Q: What does r2SCAN give for Cs4Hg2AsSb in Amm2?
A: The formation energy is -0.4 eV/atom.

Q: What does PBEsol give for LiGeBiS3 in P3m1?
A: The electron effective mass m* is 0.29 m_e.

Task: estimate the r2SCAN50 result for Mg3Zn3S4Se2 in P3m1 (-2% uniaxial strain along [1-100]).
Answer: computed minimum vertical band gap 5.634 eV

Task: estimate the PET-OMat-S (machine-learned potential) result for rhombohedral Co1 Mn2 O6 Ti1 in R3, #146.
Answer: volume per atom 11 Å3/atom

Task: estimate the r2SCAN result for Nb2Ru in I4/mmm.
Answer: formation energy -0.2 eV/atom

Task: estimate the LDA result for rhombohedral Al2 As2 B3 N3 in R3m, #160 (in the Al₂B₃N₃P₂ lattice).
Answer: density of states within about 0.2 eV of the Fermi energy 0.128 states/eV per atom

Q: What does PET-OMat-S (machine-learned potential) give for trigonal Mn1 Ni1 Sb2 in P3̄m1, #164 (remark: not the ground state)?
A: The formation energy is -0.1 eV/atom.

Q: What does CAM-B3LYP give for orthorhombic ordered PbCdS₁.₅Se₀.₅ in Pmm2, #25?
A: The computed band-gap energy is 4.3 eV.

Q: What does PBEsol give for rhombohedral Bi1 Cs1 Cu1 Tl1 in R3m, #160 (remark: without LO-TO splitting)?
A: The ω_max(Γ) is 145 cm⁻¹.

Q: What does SevenNet-l3i5 (machine-learned potential) give for Co4Al3Ni in Immm (remark: without LO-TO splitting)?
A: The ω_max(Γ) is 364 cm⁻¹.

Task: estimate the r2SCAN+rVV10 result for triclinic C₆H₄ClN₃ in P1̄, #2 (0.5 GPa).
Answer: computed minimum vertical band gap 2.978 eV

Q: What does r2SCAN give for tetragonal Bi1 Cu2 In2 Sb1 in P4̄m2, #115 (4 GPa)?
A: The a-axis lattice constant is 4.530 Å, the lattice parameter c is 6.373 Å, the volumetric mass density is 8.729 g/cm3, the average nearest-neighbor distance is 2.754 Å, the shortest In–neighbor distance in the first coordination shell is 2.722 Å and the maximum first-shell In–neighbour separation r_max is 3.203 Å.